Calculations on Ti3Al5 (Pmmm, #47) (+1% uniaxial strain along [100]) with GGA-PBEsol yield a largest Al–ligand distance in the first coordination shell of 2.916 Å and an avg. transverse strain ε_T of -0.275 %. With GGA-PBEsol, we obtain for AlInGa4P4As2 (Cm, #8) (+2% biaxial strain in the (100) plane) a largest Al–ligand distance in the first coordination shell of 2.464 Å and a lattice strain Δd/d_0 of the (100) planes of -0.970 %.